DFT results

RPBE gives B located at the Σ5 (001) twist grain boundary of fcc Cu (one solute atom per 0.64 nm²) (remark: the same calculation in r2SCAN missed its lab check) a lowest segregation energy, referenced to an interstitial site in bulk Cu (negative values favour segregation) of -1.28 eV.